Relaxed structures from a DFT study of these cases:
- N on Si's site with added H near the interface of Si4O5N2 on Si(001)
- N on Si's site near the interface of Si4O5N2 on Si(001)

They can include metastable forms and reference structures, such as a clean host or a free molecule. Learned potentials proposed many of the starting structures, and made any amorphous part.

A periodic cell (H6N23O54Si153, charge +1), relaxed in r2SCAN:
236
Lattice="11.5491 0 0 0 11.5491 0 -0.5436 -0.5228 28.8671" pbc="T T T"
O 10.911 7.298 0.122
O 3.311 11.34 0.328
O 0.407 11.369 0.309
Si 9.303 3.85 0.544
Si 10.311 11.427 0.503
O 5.162 6.044 0.595
Si 4.954 11.267 0.623
Si 2.198 3.582 0.663
Si 4.584 7.555 0.654
Si 5.188 3.3 0.818
Si 9.475 7.459 0.976
Si 2.285 7.609 1.022
Si 1.857 11.371 1.129
Si 9.572 1.804 1.809
O 5.562 8.091 1.843
Si 5.483 5.249 2.034
Si 1.811 5.547 2.035
Si 9.566 9.586 1.959
Si 5.492 1.477 2.135
Si 1.854 1.847 2.245
Si 9.398 5.528 2.207
Si 5.547 9.682 2.289
Si 1.835 9.445 2.392
Si 7.593 1.739 3.267
Si 11.364 1.876 3.416
Si 7.41 5.617 3.407
Si 11.414 5.576 3.426
Si 7.629 9.67 3.396
Si 3.67 5.576 3.517
Si 11.351 9.472 3.519
Si 3.715 1.741 3.646
Si 3.708 9.589 3.755
Si 7.513 3.672 4.739
Si 7.514 7.622 4.702
Si 11.373 -0.083 4.793
Si 7.592 -0.046 4.832
Si 11.37 7.513 4.813
Si 3.724 3.704 4.936
Si 11.393 3.723 4.864
Si 3.718 7.531 4.884
Si 3.664 -0.081 5.078
Si 9.422 7.549 6.135
Si 9.488 -0.085 6.207
Si 1.761 3.704 6.247
Si 5.674 3.697 6.242
Si 9.43 3.725 6.17
Si 1.75 7.55 6.189
Si 5.662 7.573 6.195
Si 1.68 -0.093 6.269
Si 5.678 -0.094 6.265
Si 9.436 5.655 7.549
Si 1.722 9.487 7.542
Si 9.462 9.489 7.514
Si 1.738 1.805 7.631
Si 5.661 1.806 7.648
Si 9.468 1.821 7.582
Si 1.76 5.651 7.59
Si 5.673 5.656 7.581
Si 5.644 9.49 7.577
Si 3.711 5.669 8.934
Si 11.368 5.664 8.938
Si 3.662 9.509 8.879
Si 7.574 9.484 8.935
Si 11.371 9.497 8.912
Si 3.689 1.81 8.952
Si 7.588 1.785 9.006
Si 11.372 1.811 8.973
Si 7.567 5.662 8.978
Si 7.598 -0.178 10.349
Si -0.158 -0.142 10.305
Si 3.704 -0.14 10.266
Si -0.183 3.734 10.307
Si 3.662 3.742 10.313
Si 7.557 3.734 10.329
Si -0.158 7.61 10.302
Si 3.671 7.621 10.288
Si 7.585 7.594 10.344
Si 5.617 -0.174 11.638
Si 1.796 -0.108 11.634
Si 5.603 3.716 11.643
Si 5.605 7.667 11.631
Si 9.529 -0.213 11.748
Si 9.475 3.706 11.692
Si 1.715 3.768 11.694
Si 1.75 7.615 11.698
Si 9.526 7.612 11.723
Si 5.512 5.708 12.885
Si 5.602 1.746 12.966
Si 1.752 1.807 13.014
Si 9.426 1.755 13.026
Si 9.541 5.653 13.006
Si 1.886 9.568 13.045
Si 1.646 5.691 13.098
Si 5.716 9.534 13.114
Si 9.627 9.449 13.239
Si 7.495 5.787 14.065
Si 3.702 1.812 14.344
Si 3.628 5.701 14.323
Si -0.194 1.733 14.351
Si 7.479 1.707 14.373
Si 3.784 9.49 14.466
Si -0.242 5.563 14.621
Si 0.125 9.498 14.587
Si 7.642 9.604 14.553
Si 7.294 3.842 15.262
Si 7.587 7.529 15.632
Si 3.669 3.765 15.687
Si -0.182 -0.1 15.808
Si 3.76 -0.065 15.76
Si 11.182 3.509 15.838
Si 3.505 7.53 15.806
N 11.196 6.753 15.952
Si 7.627 -0.018 16.062
Si 0.98 7.892 16.244
Si 9.616 6.916 16.738
Si 8.982 3.766 16.763
Si 5.614 4.458 16.803
Si 1.771 0.146 16.993
H 1.84 1.761 16.967
Si 1.719 3.409 16.954
Si 5.688 6.831 16.951
Si 5.567 -0.017 17.286
N 9.178 5.335 17.402
Si 9.666 -0.047 17.475
O 8.23 2.675 17.784
O 1.043 8.312 17.842
O 5.3 10.112 18.118
O 6.014 3.955 18.344
N 5.599 1.335 18.442
N 9.802 7.537 18.363
O 9.525 10.159 18.375
O 1.989 3.649 18.533
O 6.181 6.945 18.514
O 10.197 1.089 18.562
Si 6.837 2.583 18.629
Si 9.608 5.916 18.926
O 3.25 8.691 19.271
Si 1.808 -0.011 19.359
O 11.003 5.259 19.417
Si 1.618 8.47 19.369
Si 9.389 8.87 19.351
Si 4.341 9.899 19.435
N 3.516 -0.122 19.596
Si 4.506 1.284 19.816
N 1.001 1.499 19.945
Si 7.079 7.049 19.869
N 7.782 8.642 19.923
N 1.097 10.05 19.96
Si 10.817 1.312 20.063
O 7.333 2.328 20.135
Si 1.907 3.033 20.056
N 8.408 5.9 20.107
O 1.199 7.114 20.254
N 3.457 2.502 20.59
O 7.477 -0.322 20.729
Si 0.373 5.703 20.681
O 10.355 9.005 20.705
O 5.344 9.597 20.67
O 10.552 -0.008 20.948
O 10.11 2.503 20.901
O 1.327 4.347 20.906
H 6.103 6.87 20.941
Si 6.953 9.709 20.971
Si 7.008 1.156 21.237
Si -0.142 10.186 21.156
N 5.326 1.108 21.364
Si 8.982 5.651 21.712
N 10.736 5.907 21.958
H 2.854 0.514 22.095
Si 3.849 1.59 22.099
O 8.599 4.16 22.213
Si 9.215 2.671 22.272
O 7.979 1.617 22.443
O 8.07 6.712 22.522
O 7.246 9.26 22.511
O 0.563 10.338 22.619
Si 7.193 7.83 23.284
O 5.611 7.431 23.352
O 10.135 2.469 23.57
O 3.925 2.046 23.656
H 1.259 4.773 23.686
Si 10.952 6.196 23.663
O 10.784 7.781 24.012
Si 1.004 10.881 24.124
H 7.041 4.414 24.298
N 0.846 5.491 24.268
O 3.213 8.106 24.327
O 2.505 -0.068 24.364
O 9.631 5.57 24.396
O 0.031 0.548 24.536
Si 4.69 7.525 24.683
Si 3.566 1.036 24.93
Si 10.492 1.669 24.927
N 7.819 7.779 24.879
N 7.093 4.976 25.137
N 0.869 9.49 25.103
Si 8.371 6.11 25.276
Si 10.892 8.765 25.308
O 4.908 0.275 25.418
O 4.583 6.041 25.367
O 9.779 9.927 25.417
Si 2.185 8.509 25.538
O 9.223 0.934 25.613
N 5.366 8.637 25.81
Si 1.336 5.554 25.932
O -0.488 2.763 25.959
Si 7.05 8.851 26.013
N 7.269 10.573 26.015
O 3.02 1.948 26.147
Si 5.723 5.158 26.151
O 1.804 7.078 26.201
Si 8.9 11.025 26.244
O 2.46 4.466 26.356
Si 5.93 -0.065 26.652
O 10.878 7.907 26.671
O 2.946 9.384 26.654
N 5.088 3.686 26.78
N 8.859 6.168 26.901
Si 3.392 3.301 27.004
N -0.009 5.253 26.971
Si 4.446 9.117 27.168
O 6.487 1.317 27.294
Si -0.394 3.612 27.327
O 6.288 6.045 27.4
Si 10.45 6.511 27.386
O 7.456 8.392 27.524
O 9.232 11.008 27.836
Si 6.069 2.77 27.921
Si 7.624 6.806 27.92
N 5.096 10.554 27.877
O 0.704 2.855 28.226
O 4.383 7.907 28.22
O 9.856 3.581 28.254
O 7.412 3.468 28.491
H 1.208 7.325 28.538
N 3.183 3.015 28.724

A periodic cell (H6N23O54Si153, net moment 1 μB), relaxed in r2SCAN:
236
Lattice="11.5491 0 0 0 11.5491 0 -0.5436 -0.5228 28.8671" pbc="T T T"
O 10.907 7.299 0.123
O 3.308 11.343 0.325
O 0.403 11.372 0.306
Si 9.301 3.853 0.548
Si 10.307 11.43 0.502
O 5.157 6.047 0.594
Si 4.952 11.269 0.622
Si 2.196 3.584 0.658
Si 4.581 7.558 0.653
Si 5.188 3.303 0.817
Si 9.471 7.462 0.977
Si 2.282 7.614 1.022
Si 1.854 11.375 1.127
Si 9.569 1.807 1.81
O 5.561 8.096 1.84
Si 5.479 5.253 2.035
Si 1.807 5.55 2.031
Si 9.563 9.59 1.96
Si 5.49 1.48 2.133
Si 1.851 1.851 2.241
Si 9.393 5.532 2.208
Si 5.544 9.687 2.29
Si 1.833 9.45 2.392
Si 7.59 1.744 3.268
Si 11.362 1.881 3.415
Si 7.405 5.622 3.409
Si 11.412 5.58 3.425
Si 7.626 9.675 3.398
Si 3.666 5.581 3.516
Si 11.348 9.477 3.52
Si 3.712 1.746 3.643
Si 3.705 9.594 3.755
Si 7.51 3.676 4.741
Si 7.511 7.627 4.705
Si 11.372 -0.077 4.793
Si 7.589 -0.04 4.833
Si 11.368 7.518 4.814
Si 3.72 3.708 4.934
Si 11.392 3.727 4.862
Si 3.715 7.535 4.884
Si 3.661 -0.074 5.077
Si 9.421 7.555 6.137
Si 9.487 -0.078 6.208
Si 1.759 3.709 6.248
Si 5.668 3.703 6.241
Si 9.43 3.729 6.169
Si 1.747 7.556 6.191
Si 5.658 7.58 6.197
Si 1.678 -0.086 6.27
Si 5.674 -0.085 6.265
Si 9.438 5.658 7.548
Si 1.72 9.495 7.543
Si 9.461 9.497 7.515
Si 1.736 1.812 7.634
Si 5.656 1.814 7.65
Si 9.469 1.828 7.584
Si 1.759 5.656 7.591
Si 5.669 5.66 7.581
Si 5.64 9.499 7.576
Si 3.708 5.675 8.938
Si 11.368 5.67 8.941
Si 3.659 9.518 8.882
Si 7.57 9.496 8.93
Si 11.37 9.506 8.915
Si 3.685 1.817 8.96
Si 7.585 1.796 9.004
Si 11.371 1.819 8.979
Si 7.566 5.663 8.972
Si 7.596 -0.164 10.346
Si -0.157 -0.134 10.312
Si 3.698 -0.134 10.275
Si -0.181 3.741 10.315
Si 3.66 3.749 10.321
Si 7.558 3.74 10.332
Si -0.158 7.618 10.302
Si 3.666 7.629 10.289
Si 7.582 7.599 10.326
Si 5.618 -0.162 11.639
Si 5.605 3.723 11.648
Si 5.61 7.671 11.617
Si 9.523 -0.202 11.746
Si 1.792 -0.101 11.651
Si 9.476 3.712 11.699
Si 1.717 3.775 11.708
Si 1.748 7.628 11.704
Si 9.513 7.62 11.707
Si 5.509 5.723 12.881
Si 1.753 1.815 13.031
Si 5.594 1.755 12.976
Si 9.439 1.76 13.037
Si 9.542 5.671 12.998
Si 1.648 5.706 13.104
Si 5.72 9.534 13.098
Si 1.881 9.573 13.066
Si 9.625 9.451 13.22
Si 7.496 5.794 14.058
Si 3.636 5.727 14.329
Si 7.481 1.714 14.371
Si -0.189 1.751 14.376
Si 3.703 1.839 14.366
Si 3.805 9.512 14.461
Si 7.644 9.605 14.539
Si -0.248 5.584 14.62
Si 0.1 9.506 14.594
Si 7.297 3.851 15.262
Si 7.59 7.533 15.628
Si 3.638 3.801 15.693
Si -0.158 -0.098 15.813
Si 3.756 -0.056 15.761
Si 11.211 3.547 15.841
Si 3.509 7.562 15.804
N 11.198 6.778 15.945
Si 7.631 -0.021 16.054
Si 0.99 7.919 16.273
Si 9.002 3.77 16.748
Si 9.623 6.921 16.733
Si 5.603 4.461 16.789
Si 5.686 6.834 16.941
Si 1.796 -0.176 16.991
H 1.82 1.788 16.974
Si 1.73 3.329 16.982
Si 5.566 -0.026 17.275
N 9.185 5.339 17.4
Si 9.679 -0.051 17.46
O 8.234 2.681 17.769
O 1.03 8.175 17.906
O 5.31 10.103 18.117
O 6.011 3.952 18.331
N 5.606 1.327 18.435
N 9.797 7.539 18.362
O 9.532 10.159 18.372
O 6.185 6.946 18.508
O 10.184 1.087 18.557
Si 6.84 2.582 18.612
O 1.986 3.707 18.558
Si 9.617 5.918 18.922
Si 1.812 -0.047 19.315
O 3.263 8.666 19.291
Si 9.394 8.873 19.346
O 11.007 5.265 19.429
Si 1.631 8.435 19.399
Si 4.343 9.888 19.429
N 3.522 -0.135 19.598
Si 4.505 1.274 19.802
N 1.01 1.48 19.916
Si 7.084 7.049 19.856
N 7.786 8.64 19.919
Si 10.832 1.303 20.044
Si 1.905 3.025 20.04
N 1.111 10.018 19.982
O 7.339 2.328 20.122
N 8.413 5.901 20.105
O 1.224 7.092 20.32
N 3.456 2.491 20.585
O 7.483 -0.327 20.726
Si 0.383 5.682 20.696
O 10.348 9.001 20.711
O 5.348 9.591 20.669
O 10.564 -0.014 20.938
O 10.124 2.492 20.893
O 1.312 4.314 20.938
H 6.114 6.87 20.935
Si 6.955 9.706 20.962
Si 7.01 1.155 21.22
Si -0.136 10.178 21.151
N 5.331 1.105 21.356
Si 8.983 5.642 21.704
N 10.732 5.896 21.966
H 2.863 0.499 22.096
Si 3.85 1.582 22.083
O 8.605 4.15 22.208
Si 9.222 2.661 22.254
O 7.984 1.611 22.429
O 8.071 6.691 22.535
O 7.25 9.251 22.506
O 0.545 10.338 22.632
Si 7.194 7.823 23.275
O 5.61 7.427 23.353
O 3.923 2.04 23.646
O 10.135 2.459 23.563
H 1.29 4.808 23.67
Si 10.948 6.189 23.663
O 10.777 7.775 24.018
Si 0.999 10.88 24.125
H 7.042 4.415 24.298
N 0.844 5.489 24.272
O 3.21 8.103 24.329
O 2.501 -0.072 24.369
O 9.636 5.562 24.413
O 0.033 0.547 24.558
Si 4.689 7.524 24.68
Si 3.564 1.036 24.919
Si 10.487 1.669 24.923
N 7.816 7.777 24.877
N 7.093 4.974 25.139
N 0.866 9.488 25.107
Si 8.371 6.11 25.276
Si 10.89 8.762 25.308
O 4.904 0.275 25.416
O 4.582 6.041 25.369
O 9.776 9.924 25.42
Si 2.182 8.508 25.54
O 9.217 0.933 25.611
N 5.364 8.637 25.808
Si 1.334 5.555 25.931
O 11.044 2.767 25.959
Si 7.048 8.85 26.008
N 7.266 10.573 26.014
O 3.022 1.95 26.139
Si 5.723 5.159 26.151
O 1.805 7.077 26.207
Si 8.897 11.025 26.242
O 2.459 4.468 26.358
Si 5.926 -0.065 26.648
O 10.876 7.908 26.674
O 2.944 9.384 26.654
N 5.088 3.686 26.779
N 8.856 6.17 26.903
Si 3.392 3.3 27
N -0.01 5.255 26.972
Si 4.445 9.118 27.166
O 6.483 1.317 27.293
Si -0.397 3.615 27.326
O 6.286 6.045 27.401
Si 10.446 6.512 27.387
O 7.452 8.393 27.521
O 9.227 11.01 27.835
Si 6.068 2.77 27.92
Si 7.621 6.808 27.92
N 5.094 10.555 27.875
O 0.706 2.854 28.217
O 4.382 7.907 28.218
O 9.861 3.588 28.265
O 7.415 3.465 28.484
H 1.206 7.332 28.538
N 3.183 3.015 28.72

A periodic cell (H6N23O54Si153, charge -3), relaxed in r2SCAN:
236
Lattice="11.5491 0 0 0 11.5491 0 -0.5436 -0.5228 28.8671" pbc="T T T"
O 10.919 7.298 0.145
O 0.415 11.309 0.245
O 3.307 11.295 0.292
Si 10.322 11.409 0.492
Si 2.209 3.547 0.629
Si 9.307 3.833 0.578
O 5.166 6.005 0.574
Si 4.574 7.51 0.635
Si 4.948 11.238 0.632
Si 5.212 3.275 0.819
Si 9.476 7.436 1.003
Si 2.278 7.562 1.007
Si 1.85 11.324 1.099
Si 9.56 1.766 1.795
O 5.562 8.061 1.801
Si 5.475 5.216 2.032
Si 1.783 5.496 2.004
Si 9.545 9.571 1.95
Si 5.486 1.441 2.117
Si 1.829 1.809 2.194
Si 9.364 5.502 2.228
Si 5.534 9.642 2.284
Si 1.817 9.398 2.371
Si 7.581 1.697 3.241
Si 11.351 1.821 3.391
Si 11.394 5.532 3.412
Si 7.379 5.581 3.422
Si 7.611 9.615 3.384
Si 3.64 5.526 3.486
Si 11.332 9.42 3.507
Si 3.685 1.697 3.603
Si 3.686 9.526 3.735
Si 7.473 3.614 4.736
Si 7.484 7.575 4.724
Si 11.363 3.669 4.842
Si 11.336 7.459 4.818
Si 7.569 11.449 4.806
Si 11.35 11.41 4.782
Si 3.678 3.651 4.904
Si 3.678 7.47 4.879
Si 3.632 11.416 5.037
Si 1.724 3.642 6.234
Si 5.617 3.635 6.219
Si 9.4 3.658 6.155
Si 1.716 7.489 6.196
Si 5.618 7.505 6.197
Si 9.389 7.478 6.153
Si 1.658 11.386 6.25
Si 5.643 11.381 6.219
Si 9.454 11.384 6.187
Si 9.421 1.741 7.545
Si 1.69 9.426 7.54
Si 9.418 9.423 7.513
Si 1.699 1.735 7.606
Si 5.596 1.722 7.589
Si 1.716 5.577 7.585
Si 5.611 5.572 7.567
Si 9.394 5.574 7.552
Si 5.587 9.435 7.55
Si 3.649 1.694 8.925
Si 7.512 1.727 8.93
Si 11.319 1.698 8.931
Si 3.663 5.579 8.938
Si 11.327 5.571 8.938
Si 3.624 9.434 8.886
Si 7.509 9.421 8.911
Si 11.332 9.421 8.91
Si 7.499 5.565 8.968
Si 3.636 3.611 10.278
Si 7.465 3.619 10.324
Si 11.301 3.603 10.266
Si 3.621 7.54 10.285
Si 7.489 7.515 10.305
Si 11.349 7.529 10.298
Si 3.629 11.319 10.298
Si 7.521 11.342 10.283
Si 11.353 11.322 10.319
Si 5.579 -0.208 11.612
Si 1.679 3.524 11.592
Si 9.426 7.533 11.645
Si 5.538 7.585 11.643
Si 5.523 3.64 11.688
Si 9.401 3.582 11.653
Si 1.719 7.476 11.692
Si 1.735 11.263 11.714
Si 9.429 11.311 11.677
Si 1.592 5.432 12.887
Si 5.379 5.647 12.938
Si 9.434 5.555 12.891
Si 5.525 1.657 13.02
Si 1.71 1.654 13.063
Si 9.418 1.661 13.061
Si 1.779 9.366 13.15
Si 9.46 9.421 13.088
Si 5.649 9.512 13.066
Si 7.429 5.763 14.03
Si -0.266 5.469 14.335
Si 3.403 5.483 14.323
Si 7.445 1.703 14.38
Si -0.206 1.579 14.463
Si 3.636 1.657 14.452
Si -0.191 9.208 14.478
Si 3.783 9.55 14.496
Si 7.554 9.597 14.51
Si 7.293 3.85 15.281
N 2.999 6.67 15.425
Si 7.555 7.526 15.588
Si 3.647 3.63 15.697
Si 11.219 3.531 15.774
Si 0.123 7.261 15.773
Si -0.194 11.15 15.84
Si 3.616 -0.18 15.939
Si 7.595 -0.022 16.052
Si 3.925 7.842 16.084
Si 9.046 3.87 16.724
Si 9.58 7.109 16.704
Si 5.583 4.467 16.788
Si 1.718 3.239 16.96
Si 5.833 6.828 16.991
H 1.718 1.734 17.095
Si 1.648 10.731 17.241
Si 5.555 -0.015 17.32
N 9.236 5.449 17.369
Si 9.668 -0.041 17.463
O 8.297 2.793 17.796
O 1.534 9.109 17.868
O 5.407 10.18 18.3
N 5.647 1.395 18.435
O 6.017 3.995 18.351
N 9.744 7.657 18.421
O 10.245 1.137 18.516
O 1.985 3.766 18.511
O 6.332 6.969 18.55
O 9.43 10.282 18.51
Si 6.891 2.65 18.598
Si 9.631 6.017 18.892
Si 1.825 0.073 19.41
O 11.026 5.367 19.408
Si 9.374 8.961 19.43
Si 1.761 8.712 19.46
N 3.555 -0.003 19.637
O 3.397 8.764 19.613
Si 4.423 10.025 19.599
Si 4.545 1.404 19.792
N 1.035 1.613 19.94
Si 7.142 7.098 19.928
Si 10.854 1.4 20.006
Si 1.939 3.156 20.011
O 7.393 2.382 20.114
N 8.468 5.947 20.13
O 1.211 7.268 20.132
N 7.792 8.704 20.065
N 1.206 10.176 20.24
N 3.486 2.618 20.587
Si 0.435 5.839 20.615
O 10.359 9.124 20.777
O 7.554 -0.242 20.853
O 10.139 2.593 20.858
O 1.395 4.496 20.883
O 5.397 9.779 20.877
O 10.58 0.118 20.952
H 6.145 6.88 20.979
Si 7.009 9.8 21.098
Si 7.045 1.256 21.242
Si -0.151 10.305 21.245
N 5.365 1.236 21.357
Si 9.075 5.721 21.703
N 10.822 6.009 21.95
H 2.872 0.616 22.09
Si 3.875 1.684 22.073
Si 9.286 2.729 22.249
O 8.726 4.24 22.264
O 7.997 1.751 22.457
O 8.156 6.763 22.549
O 7.32 9.331 22.639
O 0.396 10.47 22.778
Si 7.262 7.86 23.314
O 5.677 7.447 23.362
O 10.224 2.419 23.526
H 1.431 4.948 23.638
O 3.967 2.085 23.657
Si 11.016 6.236 23.658
O 10.841 7.815 24.036
Si 0.998 10.947 24.223
H 7.112 4.421 24.282
N 0.891 5.509 24.283
O 3.251 8.097 24.33
O 2.524 -0.035 24.354
O 9.71 5.605 24.418
Si 4.737 7.521 24.678
O 0.104 0.622 24.777
Si 3.599 1.062 24.91
N 7.868 7.774 24.914
Si 10.477 1.707 24.953
N 7.155 4.971 25.128
N 0.908 9.517 25.154
O 4.637 6.023 25.337
Si 8.43 6.111 25.286
Si 10.929 8.791 25.334
O 4.92 0.271 25.415
O 9.813 9.952 25.417
Si 2.225 8.523 25.543
O 9.186 0.942 25.567
N 5.402 8.617 25.82
Si 1.372 5.571 25.947
O 10.904 2.863 25.979
Si 7.081 8.837 26.035
N 7.283 10.558 26.016
O 3.044 1.969 26.125
Si 5.773 5.143 26.136
O 1.842 7.098 26.215
Si 8.906 11.038 26.233
O 2.508 4.492 26.36
O 2.997 9.403 26.639
Si 5.937 -0.084 26.654
O 10.892 7.932 26.697
N 5.127 3.678 26.765
N 8.898 6.161 26.915
Si 3.426 3.307 27.002
N 0.03 5.283 26.985
Si 4.479 9.094 27.177
O 6.497 1.298 27.281
Si -0.388 3.653 27.357
O 6.324 6.035 27.384
Si 10.479 6.53 27.412
O 7.48 8.379 27.545
O 9.242 11.033 27.818
Si 6.1 2.755 27.92
Si 7.655 6.788 27.936
N 5.121 10.528 27.882
O 0.768 2.846 28.131
O 4.373 7.856 28.189
O 7.485 3.432 28.409
O 9.945 3.653 28.387
H 1.217 7.3 28.52
N 3.213 2.993 28.704

A periodic cell (H6N23O54Si153, charge -3), relaxed in r2SCAN:
236
Lattice="11.5491 0 0 0 11.5491 0 -0.5436 -0.5228 28.8671" pbc="T T T"
O 10.909 7.303 0.142
O 0.414 11.311 0.239
O 3.303 11.298 0.291
Si 10.322 11.414 0.493
Si 2.2 3.553 0.631
Si 9.295 3.837 0.582
O 5.164 6.012 0.578
Si 4.573 7.516 0.64
Si 4.944 11.243 0.635
Si 5.2 3.281 0.819
Si 9.468 7.442 1.004
Si 2.277 7.565 1.016
Si 1.847 11.328 1.098
Si 9.561 1.769 1.794
O 5.571 8.072 1.795
Si 5.475 5.219 2.034
Si 1.782 5.497 2.011
Si 9.548 9.577 1.952
Si 5.486 1.446 2.115
Si 1.83 1.812 2.195
Si 9.362 5.507 2.23
Si 5.542 9.651 2.285
Si 1.82 9.405 2.375
Si 7.582 1.703 3.236
Si 11.354 1.823 3.392
Si 11.392 5.533 3.418
Si 7.379 5.587 3.423
Si 7.62 9.621 3.388
Si 3.642 5.528 3.492
Si 11.336 9.422 3.511
Si 3.689 1.699 3.603
Si 3.694 9.532 3.735
Si 7.48 3.618 4.734
Si 7.498 7.58 4.725
Si 11.367 3.668 4.848
Si 11.345 7.462 4.824
Si 11.367 11.413 4.786
Si 7.587 11.459 4.809
Si 3.687 3.65 4.908
Si 3.687 7.476 4.88
Si 3.649 11.421 5.042
Si 1.733 3.643 6.234
Si 5.632 3.638 6.22
Si 9.403 3.655 6.16
Si 1.727 7.491 6.198
Si 5.632 7.512 6.194
Si 9.401 7.479 6.158
Si 5.662 11.387 6.223
Si 9.475 11.391 6.193
Si 1.675 11.387 6.254
Si 1.711 9.427 7.542
Si 9.44 9.427 7.511
Si 1.72 1.738 7.612
Si 5.626 1.728 7.598
Si 9.449 1.744 7.564
Si 1.733 5.578 7.583
Si 5.629 5.579 7.561
Si 9.417 5.571 7.55
Si 5.612 9.438 7.553
Si 3.677 1.701 8.923
Si 3.684 5.582 8.933
Si 11.348 5.572 8.94
Si 3.647 9.437 8.886
Si 7.537 9.421 8.914
Si 11.353 9.428 8.91
Si 7.541 1.699 8.954
Si 11.351 1.723 8.956
Si 7.521 5.558 8.961
Si -0.18 3.632 10.307
Si 3.683 3.618 10.277
Si 7.527 3.608 10.311
Si -0.178 7.53 10.289
Si 3.648 7.537 10.281
Si 7.527 7.511 10.295
Si -0.189 11.332 10.315
Si 3.654 11.328 10.291
Si 7.523 11.313 10.324
Si 1.762 3.584 11.641
Si 9.459 7.535 11.644
Si 5.576 7.578 11.625
Si 5.591 3.588 11.658
Si 9.45 3.588 11.664
Si 1.738 7.504 11.679
Si 1.747 11.316 11.677
Si 5.565 11.296 11.659
Si 9.449 11.307 11.696
Si 5.554 5.607 12.86
Si 9.514 5.566 12.905
Si 5.54 1.633 13.042
Si 1.755 5.506 12.962
Si 1.742 1.679 13.066
Si 9.437 1.668 13.071
Si 1.779 9.427 13.084
Si 5.596 9.446 13.127
Si 9.442 9.407 13.105
Si 7.524 5.76 14.063
Si -0.166 5.426 14.326
Si 3.694 5.552 14.294
Si 7.465 1.692 14.394
Si -0.159 9.301 14.437
Si -0.183 1.607 14.458
Si 3.644 1.635 14.48
Si 3.686 9.358 14.533
Si 7.534 9.57 14.532
Si 7.309 3.838 15.289
Si 7.521 7.514 15.643
Si 3.67 3.661 15.703
Si 0.238 7.297 15.664
Si 11.248 3.532 15.797
Si 3.367 7.335 15.802
Si -0.201 11.204 15.842
Si 3.594 -0.275 15.938
Si 7.583 -0.039 16.06
N 1.785 7.04 16.267
Si 9.06 3.869 16.729
Si 5.603 4.453 16.804
Si 9.637 7.123 16.761
Si 1.749 3.267 16.979
Si 5.606 6.821 16.963
H 1.795 1.763 17.114
Si 5.534 -0.034 17.312
Si 1.594 10.777 17.279
N 9.264 5.453 17.37
Si 9.653 -0.044 17.472
O 8.319 2.789 17.802
O 1.374 9.191 17.916
O 5.386 10.164 18.293
N 5.64 1.385 18.422
O 6.049 3.985 18.362
O 10.239 1.128 18.527
O 1.993 3.79 18.531
O 6.215 6.975 18.516
N 9.796 7.638 18.466
O 9.442 10.256 18.498
Si 6.904 2.627 18.593
Si 9.619 5.993 18.915
Si 1.809 0.092 19.449
O 11.008 5.333 19.427
Si 9.368 8.953 19.446
Si 1.699 8.737 19.467
O 3.342 8.775 19.546
N 3.543 0 19.636
Si 4.39 10.017 19.581
Si 4.541 1.404 19.787
Si 7.075 7.079 19.875
Si 10.843 1.415 20.017
N 1.023 1.637 19.963
Si 1.937 3.174 20.029
N 7.765 8.677 20.025
O 7.406 2.341 20.102
N 8.417 5.928 20.11
O 1.161 7.286 20.14
N 1.198 10.199 20.295
N 3.484 2.619 20.592
Si 0.412 5.843 20.627
O 7.529 -0.274 20.831
O 10.328 9.147 20.802
O 10.125 2.611 20.859
O 1.392 4.515 20.901
O 5.363 9.743 20.855
O 10.557 0.138 20.965
H 6.105 6.868 20.952
Si 6.977 9.769 21.069
Si 7.042 1.226 21.235
N 5.362 1.229 21.349
Si -0.178 10.328 21.274
Si 9.03 5.711 21.694
N 10.781 6.009 21.946
H 2.874 0.609 22.088
Si 3.875 1.679 22.073
Si 9.267 2.724 22.251
O 8.687 4.229 22.258
O 7.995 1.721 22.448
O 8.114 6.75 22.538
O 7.296 9.312 22.609
O 0.347 10.494 22.81
Si 7.232 7.852 23.307
O 5.647 7.447 23.36
O 10.207 2.422 23.529
H 1.384 4.926 23.639
O 3.963 2.083 23.655
Si 10.987 6.241 23.655
O 10.823 7.82 24.035
Si 0.977 10.962 24.245
H 7.089 4.428 24.281
N 0.867 5.516 24.276
O 3.232 8.105 24.332
O 2.507 -0.027 24.356
O 9.681 5.608 24.411
Si 4.715 7.526 24.682
O 0.094 0.641 24.806
Si 3.587 1.065 24.912
N 7.847 7.778 24.904
Si 10.458 1.718 24.963
N 7.133 4.978 25.128
N 0.891 9.524 25.162
O 4.617 6.03 25.343
Si 8.408 6.116 25.286
Si 10.912 8.796 25.333
O 4.906 0.271 25.415
O 9.797 9.958 25.412
Si 2.208 8.529 25.547
O 9.167 0.948 25.569
N 5.386 8.623 25.817
Si 1.354 5.575 25.942
O 10.877 2.88 25.983
Si 7.065 8.843 26.03
N 7.269 10.563 26.014
O 3.033 1.976 26.122
Si 5.755 5.15 26.14
O 1.823 7.101 26.21
Si 8.893 11.042 26.236
O 2.49 4.495 26.351
O 2.983 9.407 26.642
Si 5.924 -0.08 26.655
O 10.874 7.938 26.695
N 5.112 3.684 26.766
N 8.883 6.168 26.912
Si 3.412 3.314 27.001
N 0.016 5.291 26.985
Si 4.466 9.099 27.179
O 6.483 1.304 27.277
Si -0.402 3.663 27.363
O 6.311 6.042 27.385
Si 10.464 6.535 27.411
O 7.468 8.384 27.539
O 9.236 11.034 27.818
Si 6.088 2.761 27.921
Si 7.643 6.795 27.937
N 5.112 10.531 27.882
O 0.755 2.855 28.133
O 4.361 7.859 28.187
O 7.474 3.435 28.409
O 9.933 3.666 28.393
H 1.214 7.3 28.529
N 3.202 3.002 28.702
